Simulation summary

GFN1-xTB (tight binding) gives Ti [No. 225] ((110) plane strained biaxially by -1.5%) an elastic strain energy of 6.219 meV/atom and a mean in-plane stress σ∥ (positive = tensile) of -3.921 GPa.
MACE-MPA-0 (machine-learned potential) gives Co7Cu [No. 123] ((001) plane strained biaxially by -1%) an elastic strain energy of 1.737 meV/atom and a mean in-plane stress σ∥ (positive = tensile) of -2.604 GPa.